Calculated properties

compound & space group & case & theory & remark & calculated band gap [eV] \\
\hline
Sc3VO4Cl4 & Fmm2, No. 42 & - & LDA & doubtful: the gap is so narrow that the bands may be crossed or inverted & 0.11 \\
ZnCd3Te3S & Cm & - & HSE06 & - & 1.60 \\
ZnCd3S3Se & P3m1 & at 1 GPa & DSH & - & 2.27 \\
MgCu2GeTe4 & I-42m, No. 121 & - & GW (G0W0 from r²SCAN) & - & 0.66 \\